Calculated properties

In₄GaP₅ (No. 44) | DFT-r2SCAN | calculated electronic band gap 1.23 eV [measured: Ga0.2In0.8P (alloy, F-43m): band gap = 1.54 eV (single crystal, 300 K, direct, absorption)]
BP, (110) film, roughly 8 angstroms thick | DFT (LDA) | calculated electronic band gap 0.38 eV